compound & space group & theory & formation energy from the elements [eV/atom] \\
\hline
Sc₄YN₅ & R3̄m, rhombohedral & PBEsol & -2.02 \\
barium aluminum tantalate & P4/mmm, tetragonal & revTPSS & -3.02 \\